gaseous Ni(O2CH), name: (formato)nickel
functional: PBE0-D3(BJ)//ωB97X-D3(BJ)
remark: not checked against measurements
vertical ionisation energy (VIE): 8.37 eV
adiabatic ionization potential: 8.22 eV

gaseous CrMe, name: methylchromium
functional: r2SCAN-D4//ωB97X-D3(BJ)
remark: not checked against measurements
vertical ionisation energy (VIE): 7.58 eV
adiabatic ionization potential: 7.53 eV
vertical EA: 0.35 eV
adiabatic electron affinity (EA_a): 0.37 eV
anion vertical electron detachment energy (VEDE): 0.37 eV

gaseous MoS, name: molybdenum monosulfide
functional: r2SCAN-D4//ωB97X-D3(BJ)
remark: not checked against measurements
vertical ionisation energy (VIE): 7.47 eV
adiabatic ionization potential: 7.46 eV
vertical EA: 1.49 eV
adiabatic electron affinity (EA_a): 1.59 eV
anion vertical electron detachment energy (VEDE): 1.63 eV

gaseous SiF3(OiPr), name: trifluoro(isopropoxy)silane
functional: PBE0-D3(BJ)//ωB97X-D3(BJ)
remark: not checked against measurements
vertical ionisation energy (VIE): 11.22 eV
adiabatic ionization potential: 10.26 eV

gaseous CrS3, name: chromium trisulfide
functional: r2SCAN-D4//ωB97X-D3(BJ)
remark: not checked against measurements
vertical ionisation energy (VIE): 9.23 eV
adiabatic ionization energy (rearranged cation): 7.98 eV
adiabatic electron affinity (EA_a): 3.61 eV

gaseous BH(NEt2), name: (diethylamido)hydridoboron
functional: B2GP-PLYP-D3(BJ)//ωB97X-D3(BJ)
remark: not checked against measurements
vertical ionisation energy (VIE): 7.31 eV
adiabatic ionization potential: 6.00 eV

gaseous MoHCl2, name: dichlorohydridomolybdenum
functional: B2GP-PLYP-D3(BJ)//ωB97X-D3(BJ)
remark: not checked against measurements
vertical ionisation energy (VIE): 8.88 eV
adiabatic ionization potential: 8.67 eV
vertical EA: 1.73 eV
adiabatic electron affinity (EA_a): 2.39 eV
anion vertical electron detachment energy (VEDE): 2.85 eV

gaseous TeH(NCO), name: hydrido(isocyanato)tellurium
functional: PBE0-D3(BJ)//ωB97X-D3(BJ)
remark: not checked against measurements
vertical ionisation energy (VIE): 8.76 eV
adiabatic ionization potential: 8.66 eV
vertical EA: 0.53 eV
adiabatic electron affinity (EA_a): 1.63 eV
anion vertical electron detachment energy (VEDE): 2.92 eV

gaseous Mo(Me-amd), name: (N,N'-dimethylacetamidinato)molybdenum
functional: ωB97M-V//ωB97X-D3(BJ)
remark: not checked against measurements
vertical ionisation energy (VIE): 5.66 eV
adiabatic ionization potential: 5.19 eV
vertical EA: 0.22 eV

gaseous SF6, name: sulfur hexafluoride
functional: r2SCAN-D4//ωB97X-D3(BJ)
remark: not checked against measurements
vertical ionisation energy (VIE): 14.18 eV
adiabatic ionization energy (cation is a weakly bound complex of fragments): 13.92 eV
anion vertical electron detachment energy (VEDE): 3.59 eV

gaseous Cu(CO)3, name: tricarbonylcopper
functional: CCSD(T)//ωB97X-D3(BJ)
remark: not checked against measurements
vertical ionisation energy (VIE): 5.93 eV
adiabatic ionization potential: 5.91 eV
vertical EA: 0.80 eV
adiabatic electron affinity (EA_a): 1.00 eV
anion vertical electron detachment energy (VEDE): 1.01 eV

gaseous NiCl2(NHMe2), name: dichloro(dimethylamine)nickel
functional: r2SCAN-D4//ωB97X-D3(BJ)
remark: not checked against measurements
vertical ionisation energy (VIE): 9.00 eV
vertical EA: 1.66 eV
adiabatic electron affinity (EA_a): 1.70 eV
anion vertical electron detachment energy (VEDE): 1.89 eV

gaseous W(NMe2), name: (dimethylamido)tungsten
functional: CCSD(T)//ωB97X-D3(BJ)
remark: not checked against measurements
vertical ionisation energy (VIE): 6.50 eV
adiabatic ionization potential: 6.48 eV
vertical EA: 0.20 eV
adiabatic electron affinity (EA_a): 0.41 eV
anion vertical electron detachment energy (VEDE): 0.59 eV

gaseous Y(OMe)2, name: dimethoxoyttrium
functional: CCSD(T)//ωB97X-D3(BJ)
remark: not checked against measurements
vertical ionisation energy (VIE): 5.58 eV
adiabatic ionization potential: 5.50 eV
vertical EA: 0.87 eV
adiabatic electron affinity (EA_a): 0.94 eV
anion vertical electron detachment energy (VEDE): 0.96 eV

gaseous NH2Cl, name: chloroamine
functional: ωB97M-V//ωB97X-D3(BJ)
vertical ionisation energy (VIE): 10.35 eV

gaseous Al(vinyl)Cl2, name: dichloro(vinyl)aluminium
functional: B2GP-PLYP-D3(BJ)//ωB97X-D3(BJ)
remark: not checked against measurements
vertical ionisation energy (VIE): 10.76 eV
adiabatic ionization potential: 9.83 eV
adiabatic electron affinity (EA_a): 0.83 eV
anion vertical electron detachment energy (VEDE): 1.94 eV

gaseous GaMe2(dmae), name: (2-dimethylaminoethoxo)dimethylgallium
functional: ωB97M-V//ωB97X-D3(BJ)
remark: not checked against measurements
vertical ionisation energy (VIE): 8.39 eV
adiabatic ionization potential: 7.98 eV

gaseous RuH3, name: ruthenium trihydride
functional: r2SCAN-D4//ωB97X-D3(BJ)
remark: not checked against measurements
vertical ionisation energy (VIE): 8.85 eV
adiabatic ionization energy (rearranged cation): 7.98 eV
vertical EA: 0.91 eV

gaseous OsOF, name: fluorooxoosmium
functional: B2GP-PLYP-D3(BJ)//ωB97X-D3(BJ)
remark: not checked against measurements
vertical ionisation energy (VIE): 9.39 eV
vertical EA: 2.69 eV
adiabatic electron affinity (EA_a): 2.75 eV
anion vertical electron detachment energy (VEDE): 2.77 eV

gaseous SnMe3(NHtBu), name: (tert-butylamido)trimethyltin
functional: ωB97M-V//ωB97X-D3(BJ)
remark: not checked against measurements
vertical ionisation energy (VIE): 7.92 eV
adiabatic ionization potential: 7.33 eV

gaseous Nb(O)Me3, name: trimethyloxoniobium
functional: PBE0-D3(BJ)//ωB97X-D3(BJ)
remark: not checked against measurements
vertical ionisation energy (VIE): 9.88 eV
adiabatic ionization potential: 9.18 eV
vertical EA: 0.06 eV
adiabatic electron affinity (EA_a): 0.59 eV
anion vertical electron detachment energy (VEDE): 1.10 eV

gaseous Ru(dmpd)2, name: bis(2,4-dimethylpentadienyl)ruthenium
functional: ωB97M-V//ωB97X-D3(BJ)
remark: not checked against measurements
vertical ionisation energy (VIE): 7.07 eV
adiabatic ionization potential: 6.43 eV

gaseous BeF, name: beryllium monofluoride
functional: B2GP-PLYP-D3(BJ)//ωB97X-D3(BJ)
remark: not checked against measurements
vertical ionisation energy (VIE): 9.15 eV
adiabatic ionization potential: 9.10 eV
vertical EA: 0.91 eV
adiabatic electron affinity (EA_a): 0.94 eV
anion vertical electron detachment energy (VEDE): 0.97 eV

gaseous SiHCl2I, name: dichloroiodosilane
functional: B2GP-PLYP-D3(BJ)//ωB97X-D3(BJ)
vertical ionisation energy (VIE): 10.05 eV
adiabatic ionization potential: 9.70 eV